First-principles data

amorphous ternary oxide containing indium and zinc in a mole ratio of 2 to 1, In atom (bonded to 6 O; 2.59 Å from the defect) at interstitial H (charge +1; as a hydroxyl; nearest metals In at 2.6 Å, In at 2.6 Å, Zn at 2.7 Å, Zn at 2.8 Å and Zn at 3.0 Å)
functional: HSE06 on r2SCAN geometries
remark: such values missed their lab check, which had only other elements; a learned potential made the glass; includes a lasting rearrangement of the glass; the sign means little, as η is near 1
¹¹⁵In nuclear quadrupole coupling constant (C_Q): -164 MHz

gas-phase dissociative ionization e⁻ + InH3(py) → InH2(py) + H⁺ + 2 e⁻, py: pyridine
functional: ωB97M-V//ωB97X-D3(BJ)
remark: not checked against measurements
thermodynamic energy threshold E_thr at 0 K: 16.63 eV